With DD-RSH-CAM, we obtain for C6H16Cu2N2O12 (space group P-1) (at 1 GPa) a calculated VBM–CBM gap of 1.4 eV.
Calculations on HgAl₄Sb₄Te (space group R3m, rhombohedral) with HSE yield a calculated direct band gap of 1.637 eV.
Calculations on VMnCoCu (space group Pmmm, orthorhombic) with GGA-PBEsol (remark: doubtful) yield a local orbital moment on the most magnetic species of 0.017 μ_B, a modulus of rigidity (Hill average) of 105.8 GPa, a polycrystalline Young's modulus (Hill) of 271.1 GPa, a νH of 0.281, a longitudinal wave speed cL in a polycrystal of 6.404 km/s and a transverse elastic wave velocity in the polycrystal of 3.536 km/s.
With MACE-MPA-0 (machine-learned potential), we obtain for NbTi2SiC4 (space group P3m1) a modulus of rigidity (Hill average) of 51.15 GPa, a polycrystalline Young's modulus (Hill) of 138.1 GPa, an elastic tensor component C11 of 240.8 GPa, an elastic tensor component C12 of 135.6 GPa, an elastic tensor component C13 of 106.1 GPa and an elastic tensor component C33 of 212.6 GPa.
Calculations on HgMg₃S₃Te (space group R3m, rhombohedral) with GGA-PBEsol yield an average volume per atom of 25 A^3/atom.
With PET-OMat-S (machine-learned potential), we obtain for Zr₃Pt₂NiSi₃ (space group Imm2, orthorhombic) a lowest optical phonon frequency at Γ (imaginary shown as negative) of 95.30 cm-1.
Calculations on Cd₅Be₂STe₆ (space group Cm, monoclinic) with PET-OMat-S+D3(BJ) (machine-learned potential) yield a lowest optical phonon frequency at Γ (imaginary shown as negative) of 25.80 cm-1.
Calculations on Mg₃La₃Pt₂Ni (space group P6̄2m, hexagonal) with OFR2 (remark: doubtful: it includes the strain energy of another functional's geometry) yield an enthalpy of formation of -0.7 eV per atom.
Calculations on Sc₅BiSe₄ (space group Immm, orthorhombic) with r²SCAN yield an enthalpy of formation of -1.6 eV per atom.
Calculations on LaYbSe2S (space group Cmc21) (+1.5% uniaxial strain along [010]) with r²SCAN yield an average volume per atom of 26 A^3/atom.
With r²SCAN, we obtain for RbAuF₆ (space group R3̄, rhombohedral) a directional harmonic mean hole mass ⟨1/mh*⟩⁻¹ of 4.532 m0.
Calculations on C₄H₇BrINTe₂ (space group Cc, monoclinic) (+2% uniaxial strain along [001]) with GGA-PBEsol yield an electron band mass of 2.02 m0.
Calculations on Sn3GeTe4 (space group P2/c) (+1.5% uniaxial strain along [001]) with HSE yield a calculated VBM–CBM gap of 0.4 eV.
Calculations on Sr₄Sn₃Si (space group Pmm2, orthorhombic) (-3% uniaxial strain along [001]) with r²SCAN yield a calculated VBM–CBM gap of 0.0 eV.
With HISS+SOC, we obtain for Hf2ZnAl (space group Pmmm) a calculated VBM–CBM gap of 0.0 eV.
With r2SCAN+rVV10, we obtain for Mn2MoS4Se2 (space group P3m1) (remark: doubtful) an enthalpy of formation of -0.7 eV per atom.
With LDA (VWN), we obtain for Fe2CrCSn (space group P4/mmm) (+2% biaxial strain in the (001) plane) a calculated VBM–CBM gap of 0.0 eV.
Calculations on CuClI (space group P1) (P1 order with 62% unlike pairs) with GGA-PBEsol yield a DOS near EF (about ±0.4 eV) of 0.566 states/eV per atom and a total energy with respect to the P1̄ configuration with 54% unlike-atom pairs of 16.97 meV atom⁻¹.
Calculations on NiPbH₆ (space group R3̄m, rhombohedral) with WC yield an average volume per atom of 9 A^3/atom.
Calculations on RhCo5 (space group P-62m) with HSE12 (remark: doubtful: it relaxed to a cell whose proportions differ from the given one's by over 8%) yield a net magnetic moment μ of 1.9 μ_B/atom.
With optB88-vdW, we obtain for vacancy-ordered double perovskite cesium tellurium iodide an average volume per atom of 46 A^3/atom.
Calculations on YScSe₂O₆F₂ (space group Pm, monoclinic) (+0.8% biaxial strain in the (010) plane) with HSE yield a calculated direct band gap of 5.339 eV.
With GGA-PBEsol, we obtain for Cs₃H₂F (space group Cmcm, orthorhombic) an enthalpy of formation of -1.0 eV per atom.
Calculations on IrCoPb2 (space group P4/mmm) with PBEsol+DMFT yield a largest lasting magnetic moment of any d shell in the paramagnetic regime of 1.139 μ_B, a maximum instantaneous local moment of a d shell of 1.661 μ_B and a QP mass enhancement of 2.666.
Calculations on HfTiPt₃Ni₃ (space group Fmmm, orthorhombic) (at 6 GPa) with v2-sregTM yield a DOS near EF (about ±0.4 eV) of 0.484 states/eV per atom.
With WC, we obtain for MnIrNiAl (space group Pmmm, orthorhombic) a net magnetic moment μ of 1.1 μ_B/atom.
Calculations on C₁₄H₁₂F₄At₂N₂ (space group P2₁/c, monoclinic) with optB88-vdW (remark: doubtful) yield a directional harmonic mean hole mass ⟨1/mh*⟩⁻¹ of 5.157 m0.
With HSE06+BSE, we obtain for CaLa₂HfO₆ (space group R3̄, rhombohedral) (remark: doubtful) a binding energy E_bind of the lowest momentum-direct exciton of 0.720 eV, a spectral position of the lowest-energy bright exciton of 5.432 eV, a strong-absorption onset (α = 10 μm⁻¹) of 5.326 eV, a R(589 nm) of 12.76 % and an optical constant n at 589 nm of 2.111.
Calculations on Ru2Co5Ni3 (space group P3m1) with BEEF-vdW (remark: doubtful: it includes the strain energy of another functional's geometry) yield an enthalpy of formation of 0.1 eV per atom.
Calculations on VFeRhPt (space group Pmmm, orthorhombic) (at 12 GPa) with LAK (remark: doubtful) yield a DOS near EF (about ±0.2 eV) of 0.455 states/eV per atom, an avg. Fermi velocity vF of 4.150 10⁵ m/s, a spin polarisation in the vicinity of the Fermi level of -71.92 % and a highest spin magnetic moment among all atomic sites of 3.236 μ_B.
Calculations on Mn2Ti3GaS8 (space group R-3m) (on the lattice of Mn2Cr3GaS8) with MACE-MPA-0 (machine-learned potential) yield an elastic tensor component C44 of 28.34 GPa, a νH of 0.338, a longitudinal wave speed cL in a polycrystal of 6.002 km/s, a transverse elastic wave velocity in the polycrystal of 2.967 km/s and a θD from the mean sound velocity of 371.1 K.
With GGA-PBEsol, we obtain for Ag₂CdSnSe₃Te (space group Cm, monoclinic) a calculated VBM–CBM gap of 0.0 eV.